- LaCrO₄ in I4₁/a, tetragonal, spin polarization neglected: r2SCAN a 5.186 Å, cell length c 11.93 Å, volumetric mass density 5.279 g/cc, average nearest-neighbor distance ⟨d_NN⟩ 1.844 Å
- Si₃Ge₅ in R3m, rhombohedral, (0001) biaxial strain, ε = +1.5%: HSE06 a 4.006 Å, cell length c 38.45 Å, volumetric mass density 4.170 g/cc, average nearest-neighbor distance ⟨d_NN⟩ 2.415 Å, d_min(Ge–first shell) 2.407 Å, distance from germanium to the furthest atom in its first coordination sphere 2.463 Å
- Na7Ag5Sb4O16 in P2: r2SCAN a 6.803 Å, lattice constant b 6.986 Å, cell length c 8.801 Å, volumetric mass density 5.730 g/cc, average nearest-neighbor distance ⟨d_NN⟩ 2.104 Å, conventional unit cell angle β 90.06 °
- Zr₂RuGe₂ in P4/mbm, tetragonal, under uniaxial strain of +1% in the [110] direction: r2SCAN a 6.502 Å, cell length c 4.153 Å, volumetric mass density 8.113 g/cc, average nearest-neighbor distance ⟨d_NN⟩ 2.593 Å, d_min(Zr–first shell) 2.706 Å, distance from zirconium to the furthest atom in its first coordination sphere 3.410 Å
- HfTiCr4 in Pmma, -1.5% uniaxial strain along [100]: r2SCAN a 4.839 Å, lattice constant b 4.922 Å, cell length c 6.989 Å, volumetric mass density 8.666 g/cc, average nearest-neighbor distance ⟨d_NN⟩ 2.565 Å, d_min(Hf–first shell) 2.861 Å
- TiMoAs2 in Pmc21: PBEsol a 3.342 Å, lattice constant b 6.435 Å, cell length c 6.031 Å, volumetric mass density 7.519 g/cc, average nearest-neighbor distance ⟨d_NN⟩ 2.499 Å
- LiCu₂F₆ in P321, trigonal: r2SCAN a 4.972 Å, cell length c 4.343 Å, volumetric mass density 4.429 g/cc, average nearest-neighbor distance ⟨d_NN⟩ 1.875 Å
- Ag₂SbGaTe₄ in Fmm2, orthorhombic: r2SCAN a 8.589 Å, lattice constant b 10.09 Å, cell length c 12.01 Å, volumetric mass density 5.858 g/cc, average nearest-neighbor distance ⟨d_NN⟩ 2.706 Å